First-principles data

Task: estimate the r2SCAN result for yuanjiangite (AuSn).
Answer: perceptual lightness L* 91, color coordinate a* 0.00, b* 4 and C*_ab 4

Task: estimate the r2SCAN result for cubic Sc2AgGa [Fm-3m].
Answer: perceptual lightness L* 74, color coordinate a* 0.00, b* 5 and C*_ab 5

Q: What does r2SCAN give for NbP [P-6m2]?
A: The perceptual lightness L* is 76, the color coordinate a* is 0.00, the b* is 4 and the C*_ab is 4.

Q: What does r2SCAN+rVV10 give for orthorhombic In3Te [Imma]?
A: The perceptual lightness L* is 85, the color coordinate a* is -1, the b* is -2 and the C*_ab is 3.

Q: What does r2SCAN give for tetragonal Ta5Mo4Au [P4/mmm]?
A: The perceptual lightness L* is 79, the color coordinate a* is 2, the b* is 5 and the C*_ab is 5.

Task: estimate the r2SCAN result for YScAgIn [F-43m].
Answer: perceptual lightness L* 71, color coordinate a* 3, b* 3 and C*_ab 4

Q: What does r2SCAN give for tetragonal MgAg3Zn2 [P4/mmm]?
A: The perceptual lightness L* is 82, the color coordinate a* is 12, the b* is -1 and the C*_ab is 12.

Task: estimate the r2SCAN result for Mg5Tl2 [Ibam].
Answer: perceptual lightness L* 91, color coordinate a* 0.00, b* 1 and C*_ab 1

Task: estimate the r2SCAN result for orthorhombic Mo3Rh3Pt2 [Pmmm].
Answer: perceptual lightness L* 86, color coordinate a* 0.00, b* 1 and C*_ab 1

Q: What does r2SCAN give for rhombohedral CaPd2Zn [R-3m]?
A: The perceptual lightness L* is 75, the color coordinate a* is 1, the b* is 3 and the C*_ab is 3.

Task: estimate the r2SCAN result for Ti6VTe2 [P-62m].
Answer: perceptual lightness L* 77, color coordinate a* 3, b* 0.00 and C*_ab 3

Task: estimate the r2SCAN result for Sc4RuRh [P4/mmm].
Answer: perceptual lightness L* 71, color coordinate a* 4, b* 4 and C*_ab 6

Task: estimate the r2SCAN result for monoclinic Ti3Ni7As4 [C2/m].
Answer: perceptual lightness L* 78, color coordinate a* 0.00, b* 2 and C*_ab 2

Task: estimate the r2SCAN result for ScAsSe [I4/mmm].
Answer: perceptual lightness L* 74, color coordinate a* -4, b* 3 and C*_ab 5

Task: estimate the r2SCAN result for BaRh2Ga2 [Fddd].
Answer: perceptual lightness L* 78, color coordinate a* -1, b* 8 and C*_ab 8

Q: What does r2SCAN give for monoclinic Ni2Au3Zn4 [C2/m]?
A: The perceptual lightness L* is 80, the color coordinate a* is 4, the b* is 1 and the C*_ab is 4.